Calculated properties

DFT-r2SCAN run on β-Si3N4 (space group P63/m), Nb on Si's site (remark: this charge state isn't settled) finished: niobium Bader net charge at a total defect charge of +1 = 2.47 e, niobium Bader net charge at a total defect charge of 0 = 2.17 e, niobium Bader net charge at a total defect charge of -1 = 1.84 e, niobium Bader net charge at a total defect charge of -2 = 1.58 e, niobium Bader net charge at a total defect charge of -4 = 1.68 e
DFT-r2SCAN run on wurtzite AlN (space group No. 186), Al-site Nb (Nb_Al) finished: niobium Bader net charge at a total defect charge of +2 = 2.43 e, niobium Bader net charge at a total defect charge of +1 = 2.10 e, niobium Bader net charge at a total defect charge of 0 = 1.73 e, niobium Bader net charge at a total defect charge of -1 = 1.33 e